Formula, Symmetry, Theory, Result
NiIrGa2, "P4/mmm, no. 123", DFT-r2SCAN, Vzz at the Ni nucleus -2.30 ×10²¹ V/m²; asymmetry parameter of the electric field gradient at Ni 0.00; Ni quadrupolar coupling constant CQ (absolute value) 9.02 MHz; position of the highest-frequency peak in the nickel NQR spectrum 4.51 MHz; Vzz at the Ga nucleus -1.25 ×10²¹ V/m²; asymmetry parameter of the electric field gradient at Ga 0.00
NbMnCo2, "P4/mmm, no. 123", DFT-r2SCAN, magnetic moment per atom 1.48 Bohr magnetons per atom
Cu[B(OH)4]Cl, "P4/n, no. 85", DFT-r2SCAN, magnetic moment per atom 0.00 Bohr magnetons per atom
Cu2ScInO4, P-3m1, DFT-r2SCAN, G-modulus 44.1 GPa; E 120 GPa; Poisson's ratio ν 0.36; calculated density 5.52 g/cm³; bulk modulus under hydrostatic loading 138 GPa; universal anisotropy index (5G_V/GR + KV/KR − 6) 2.8